Computed values

crystal & symmetry & functional & result \\
\hline
Pd$_{3}$NiTiHf$_{2}$As$_{4}$ & Pm, No. 6 & r2SCAN meta-GGA & shortest Ni–As distance 2.37 angstrom; shortest Pd–As distance 2.47 angstrom; shortest Hf–As distance 2.58 angstrom; shortest Ti–As distance 2.64 angstrom \\
ordered Sr$_{0.5}$Ca$_{0.5}$In$_{0.5}$Ga$_{0.5}$ & F-43m, No. 216 & r2SCAN meta-GGA & shortest Ca–Ga distance 3.35 angstrom; shortest Sr–In distance 3.35 angstrom \\
NpCePSe & R3m, No. 160 & r2SCAN meta-GGA & shortest Np–P distance 2.87 angstrom; shortest Ce–P distance 2.92 angstrom; shortest Np–Se distance 3.01 angstrom \\
TiLaSrO$_{4}$ & Aem2, No. 39 & r2SCAN+U & shortest Ti–O distance 1.98 angstrom; shortest La–O distance 2.32 angstrom; shortest Sr–O distance 2.41 angstrom \\
Cs5RbAu2O & I4mm & r2SCAN meta-GGA & shortest Cs–O distance 2.73 angstrom; shortest Rb–O distance 2.75 angstrom; shortest Cs–Au distance 4.06 angstrom \\
Ir$_{5}$Cr & Cmmm, No. 65 & r2SCAN meta-GGA & shortest Cr–Ir distance 2.67 angstrom; shortest Ir–Ir bond length 2.67 angstrom \\
Co$_{9}$VTa$_{2}$ & P4/mmm, No. 123 & r2SCAN meta-GGA & shortest Co–Co bond length 2.46 angstrom; shortest V–Co distance 2.46 angstrom; shortest Ta–Co distance 2.54 angstrom \\
M-type hexaferrite LaFe$_{12}$O$_{19}$ & - & r2SCAN+U & shortest Fe–O distance 1.86 angstrom; shortest La–O distance 2.68 angstrom \\
NpDyK$_{2}$O$_{6}$ & Fm-3m, No. 225 & r2SCAN meta-GGA & shortest Np–O distance 2.01 angstrom; shortest Dy–O distance 2.24 angstrom; shortest K–O distance 3.01 angstrom \\
KCN$_{5}$O$_{3}$ & P2/c, No. 13 & r2SCAN meta-GGA & shortest N–O distance 1.23 angstrom; shortest N–N bond length 1.32 angstrom; shortest C–N distance 1.33 angstrom; shortest K–O distance 2.85 angstrom; shortest K–N distance 3.00 angstrom \\
RhMnBiO$_{6}$ & P4$_{2}$nm, No. 102 & r2SCAN+U & shortest Mn–O distance 1.92 angstrom; shortest Rh–O distance 1.99 angstrom; shortest Bi–O distance 2.11 angstrom \\
InCu$_{6}$Pd$_{12}$ & R-3, No. 148 & r2SCAN meta-GGA & shortest Pd–Cu distance 2.65 angstrom; shortest Pd–Pd bond length 2.65 angstrom; shortest Pd–In distance 2.77 angstrom \\
Pd$_{6}$YCa$_{5}$ & Cmmm, No. 65 & r2SCAN meta-GGA & shortest Y–Pd distance 2.95 angstrom; shortest Ca–Pd distance 2.98 angstrom \\
Cu$_{2}$Ni$_{2}$Sc$_{3}$ & C2/m, No. 12 & r2SCAN meta-GGA & shortest Ni–Ni bond length 2.34 angstrom; shortest Sc–Ni distance 2.52 angstrom; shortest Ni–Cu distance 2.54 angstrom \\
Fe$_{6}$OF$_{11}$ & P1, No. 1 & r2SCAN+U & shortest Fe–O distance 1.81 angstrom; shortest Fe–F distance 1.98 angstrom \\
Sn$_{4}$Ni$_{15}$Zr & P4/mmm, No. 123 & r2SCAN meta-GGA & shortest Ni–Sn distance 2.60 angstrom; shortest Zr–Ni distance 2.62 angstrom \\
Sr3Pd2Ag7 & R-3m & r2SCAN meta-GGA & shortest Pd–Ag distance 2.78 angstrom; shortest Ag–Ag bond length 2.84 angstrom; shortest Sr–Pd distance 3.28 angstrom; shortest Sr–Ag distance 3.29 angstrom \\
AlRh$_{6}$Mg$_{5}$ & Immm, No. 71 & r2SCAN meta-GGA & shortest Rh–Al distance 2.59 angstrom; shortest Mg–Rh distance 2.64 angstrom \\
Ga$_{6}$ScLa & P4/mmm, No. 123 & r2SCAN meta-GGA & shortest Ga–Ga bond length 2.90 angstrom; shortest Sc–Ga distance 2.90 angstrom; shortest La–Ga distance 3.03 angstrom \\
C$_{16}$H$_{10}$ClCuN$_{5}$O & P-1, No. 2 & r2SCAN+rVV10 & shortest Cu–O distance 1.89 angstrom \\
Ti$_{3}$La$_{2}$O$_{9}$ & P-1, No. 2 & r2SCAN meta-GGA & shortest Ti–O distance 1.77 angstrom; shortest La–O distance 2.35 angstrom \\
PuCd$_{3}$Na$_{4}$O$_{8}$ & R-3m, No. 166 & r2SCAN meta-GGA & shortest Pu–O distance 2.10 angstrom; shortest Cd–O distance 2.22 angstrom; shortest Na–O distance 2.35 angstrom \\
Eu$_{2}$B$_{5}$O$_{9}$Br & Pnn2, No. 34 & r2SCAN meta-GGA & shortest B–O distance 1.36 angstrom; shortest Eu–O distance 2.53 angstrom; shortest Eu–Br distance 3.01 angstrom \\
eta-Ni$_{2}$Mo$_{4}$C & - & r2SCAN meta-GGA & shortest Mo–C distance 2.12 angstrom; shortest Mo–Ni distance 2.43 angstrom \\
half-Heusler BiCuMg & F-43m, No. 216 & r2SCAN meta-GGA & shortest Cu–Bi distance 2.75 angstrom; shortest Mg–Cu distance 2.75 angstrom \\
TlPdTe & C2/m & r2SCAN+rVV10 & shortest Pd–Te distance 2.62 angstrom; shortest Tl–Pd distance 2.87 angstrom \\
GaZn$_{2}$SrGe & I4mm, No. 107 & r2SCAN meta-GGA & shortest Ga–Ge distance 2.54 angstrom; shortest Zn–Ga distance 2.57 angstrom; shortest Sr–Ge distance 3.28 angstrom \\
BaEuO$_{2}$H$_{2}$Cl$_{2}$ & P3m1, No. 156 & r2SCAN meta-GGA & shortest O–H distance 0.97 angstrom; shortest Eu–O distance 2.54 angstrom; shortest Ba–O distance 2.59 angstrom; shortest H–Cl distance 2.87 angstrom \\
Co$_{2}$YSiB & I4mm, No. 107 & r2SCAN meta-GGA & shortest Co–B distance 2.08 angstrom; shortest Co–Si distance 2.23 angstrom; shortest Y–Co distance 2.85 angstrom \\
Cr$_{2}$PdTl$_{2}$S$_{6}$ & C2/m, No. 12 & r2SCAN meta-GGA & shortest Cr–S distance 2.41 angstrom; shortest Pd–S distance 2.41 angstrom; shortest Tl–S distance 3.14 angstrom \\
ZnCo$_{5}$Ge$_{3}$ & P6$_{3}$/mcm, No. 193 & r2SCAN meta-GGA & shortest Co–Ge distance 2.33 angstrom; shortest Co–Zn distance 2.44 angstrom; shortest Co–Co bond length 2.46 angstrom \\
Ga$_{4}$Co$_{2}$Hf$_{3}$ & P-6, No. 174 & r2SCAN meta-GGA & shortest Co–Ga distance 2.47 angstrom; shortest Ga–Ga bond length 2.58 angstrom; shortest Hf–Co distance 2.67 angstrom \\